- Li2ZnGeO4 [Pmn21], at 300 K: DFT-r2SCAN median group velocity of heat-carrying phonons along the direction of lowest thermal conductivity 2.2 km/s, median relaxation time τ of the heat carriers in the most thermally resistive direction 31 ps
- AgPtF6 [No. 2]: DFT-r2SCAN avg. on-site spring constant k of Ag 152 N/m, avg. on-site spring constant k of Pt 839 N/m, avg. on-site spring constant k of F 148 N/m
- ZnCN2 [No. 122]: DFT-HSE06 ε_inf 3.32, refractive index n 1.82, optical birefringence 0.431, normal-incidence reflectance below the band gap 0.085, clamped-ion polarisability 5.44 Å³ per formula unit
- Ba3SrSi8O8N8 [No. 1]: DFT-r2SCAN αe 4.51, electron polaron binding energy 247 meV, hole–LO-phonon Fröhlich coupling αh 7.50, mean LO phonon frequency ωLO 52 meV